First-principles data

compound & space group & system & method & remark & result \\
\hline
CuSeTe & P2$_{1}$3, no. 198 & (001) face, 12.6 Å film & DFT (r2SCAN) & - & electron work function 5.0 eV \\
Au$_{3}$Yb & Pmmn, no. 59 & (001) face, 5.2 Å film & DFT (r2SCAN) & doubtful: the cells may differ in a second way, such as a distortion that only some of them made, so their differences needn't come from the stated change & density of states within about 0.2 eV of the Fermi energy 0.189 states/eV per atom \\
ordered Hf$_{0.25}$Zr$_{0.25}$Ti$_{0.5}$N & R-3m, no. 166 & - & DFT (PBEsol) & - & density of states within about 0.2 eV of the Fermi energy 0.380 states/eV per atom \\
NiAl6 & R-3 & neutral Ni-on-Al antisite, 63-atom cell & DFT-LDA & - & density of states within about 0.4 eV of the Fermi energy 0.379 states/eV per atom \\
CaI$_{2}$ & R-3m, no. 166 & neutral iodine vacancy defect, 36-atom cell, I-rich & PBEsol+D3 & doubtful: it includes the strain energy of another functional's geometry & E$_{f}$ 4.8 eV \\
AsBi$_{2}$Se & R-3m, no. 166 & - & DFT (r2SCAN) & - & volume per atom 28 Å^3/atom \\
CoCuRu$_{2}$ & P-6m2, no. 187 & (11-20) face, 6.5 Å film & DFT (r2SCAN) & - & average nearest-neighbor distance ⟨d$_{NN}$⟩ 2.478 Å; film thickness (nucleus to nucleus) 5.076 Å; smallest interatomic separation 2.447 Å \\
Ga$_{2}$Ni$_{4}$SrY$_{2}$ & C2/m, no. 12 & - & DFT (PBEsol) & - & B$_{0}$ 91 GPa \\
InPSr & P4/nmm, no. 129 & (100) face, 6.4 Å film & hybrid DFT (HSE06) & - & electron work function 3.7 eV \\
Cu$_{4}$YZn$_{2}$ & I4/mmm, no. 139 & (101) face, 3.9 Å film & DFT (r2SCAN) & - & electron work function 4.5 eV \\
AgCu$_{2}$PS$_{4}$ & Pmn2$_{1}$, no. 31 & platinum replacing copper, 1 in 8 & hybrid DFT (HSE06) & doubtful & calculated maximum gap around the Fermi energy 1.095 eV \\
TaW3S2Se6 & Pmm2 & neutral W-on-S antisite, 24-atom cell & DFT-LDA & - & density of states within about 0.4 eV of the Fermi energy 0.141 states/eV per atom \\
WFeCo2 & P4/mmm & Mo substituting for W, 1 in 8 & DFT (PBEsol) & - & substitutional energy 0.2 eV \\
Ga$_{3}$GdO$_{6}$ & C2/m, no. 12 & - & DFT (PBEsol) & - & maximum atom-resolved spin moment 6.776 Bohr magnetons \\
ordered Ga$_{0.5}$Al$_{0.5}$P$_{0.25}$As$_{0.75}$ & Cm, no. 8 & oxygen replacing arsenic (site 4 of 4), 1 in 12 & DFT-LDA & doubtful & net spin magnetization integrated over the cell 0.100 Bohr magnetons; maximum atom-resolved spin moment 0.052 Bohr magnetons \\
Ca4PtBiO & I4mm & - & DFT (r2SCAN) & - & density of states within about 0.4 eV of the Fermi energy 0.310 states/eV per atom \\
Al$_{3}$Cu$_{2}$Sr & Cmcm, no. 63 & neutral boron in an interstitial position, 24-atom cell, from the pure elements & r2SCAN+D3(BJ)-ATM+SOC & doubtful: it includes the strain energy of another functional's geometry & E$_{f}$ 1.4 eV \\
PbSe$_{2}$Sn & P2/m, no. 10 & phosphorus replacing selenium (site 4 of 4), 1 in 16 & DFT (PBEsol) & - & a 8.476 Å; lattice constant b 6.002 Å; c-axis lattice parameter 9.483 Å; average distance from the impurity site to the 6 nearest atoms 2.868 Å; change in cell volume per atom -0.689 % \\
Sr2Zn4AlSn3 & P-4m2 & Na substituting for Sr, 1 in 8 & DFT (PBEsol) & - & substitutional energy 1.6 eV \\
Al$_{7}$Cr & Fm-3m, no. 225 & neutral chromium vacancy defect, 32-atom cell, Al-rich & DFT (r2SCAN) & - & E$_{f}$ 0.4 eV \\
Ru2Co3 & P3m1 & - & DFT-LDA & - & density of states within about 0.4 eV of the Fermi energy 1.190 states/eV per atom; spin polarisation in the vicinity of the Fermi level -14.75 %; maximum atom-resolved spin moment 1.633 Bohr magnetons \\
ordered In$_{0.375}$Ga$_{0.5}$Al$_{0.125}$Sb & Pm, no. 6 & tin replacing indium (site 1 of 3), 1 in 6 & DFT (r2SCAN) & - & calculated occupied-unoccupied gap 0.000 eV \\
Br$_{4}$Cl$_{2}$NiRb$_{2}$ & I4/mmm, no. 139 & (101) face, 5.8 Å film & hybrid DFT (HSE06) & - & calculated electronic band gap 1.3 eV \\
U4Ir4TlIn & P4/m & - & DFT-LDA & - & density of states within about 0.4 eV of the Fermi energy 2.372 states/eV per atom; spin polarisation in the vicinity of the Fermi level 17.58 %; maximum atom-resolved spin moment 0.427 Bohr magnetons \\